Formula  Space group  System  Theory  Density of states within about 0.4 eV of the Fermi energy [states/eV per atom]
Ga3N2P  P3m1, no. 156  -  DFT (r2SCAN)  0.053
C15 TaCr2  -  Pb_Cr, 1 in every 16 substituted  AM05  0.943
Ta2Al  I41/amd, no. 141  neutral N_i, periodic cell with 24 atoms  BEEF-vdW  0.526
PdNi5Se8  F-43m  -  hybrid DFT (HSE06)  0.385